DFT results

| Crystal | Symmetry | Method | Remark | E_f [eV/atom] | experimental value |
|---|---|---|---|---|---|
| litharge (lead monoxide) | - | DFT (LDA) | doubtful: it includes the strain energy of another functional's geometry | -1.29 | formation enthalpy -51.5 kcal/mol (litharge, 298 K) |
| GaNbC2 | P63mc | PET-OMAD-S (machine-learned potential) | - | 0.37 | - |
| Ti2AuCu | P4mm | DFT (LDA) | - | -0.33 | - |
| LaAlSi | I41md | optB88-vdW | doubtful: it includes the strain energy of another functional's geometry | -0.69 | - |
| Co2Cu2InAl | P-6m2 | DFT-PBE | - | 0.03 | - |
| HfTaSi | Pnma | PET-OMat-S (machine-learned potential) | - | -0.68 | - |
| MoVSi2 | Cmmm | DFT-PBE | - | -0.16 | - |
| Sr2ZrPbO6 | Amm2 | DFT-PBEsol | - | -2.50 | - |
| ordered Ge0.5Si0.5C | P-4m2 | DFT-PBE | - | 0.11 | - |
| NaHZnP2O7 | P-1 | DFT-PBE | - | -1.98 | - |
| Te2Nb2O9 | Fdd2 | DFT-PBE | doubtful: it includes the strain energy of another functional's geometry | -1.74 | - |
| WMoS2Te2 | P-6m2 | DFT-PBE | doubtful: it includes the strain energy of another functional's geometry | -0.47 | - |
| NiPtCuAl | F-43m | PET-OMat-S (machine-learned potential) | - | -0.46 | - |
| Sn2GeSiO8 | Cmm2 | DFT (LDA) | doubtful: it includes the strain energy of another functional's geometry | -2.23 | - |
| Ge5Si2C | P3m1 | DFT-PBEsol | - | 0.33 | - |
| Pb5C4Ge | R3m | rev-vdW-DF2 | - | 1.32 | - |
| Al3PAs2 | Imm2 | DFT-r2SCAN | doubtful: it includes the strain energy of another functional's geometry | -0.67 | - |
| HfWNb2N4 | P2/m | DFT (LDA) | - | -1.33 | - |
| HfVS4 | P-4m2 | DFT-PBEsol | - | -0.92 | - |
| SnFe3Mn4O12 | Im-3 | PBE+U | - | -1.67 | - |
| PtCoB2 | Pmn21 | SevenNet-l3i5 (machine-learned potential) | - | -0.25 | - |
| Sc2Sb2S3Te3 | Cm | PBE+D3(BJ) | - | -0.91 | - |
| TiWCo3Al3 | R-3m | SCAN | doubtful: it includes the strain energy of another functional's geometry | -0.20 | - |
| NaLiSbNbO6 | R3 | SevenNet-l3i5+D3(BJ) (machine-learned potential) | - | -2.09 | - |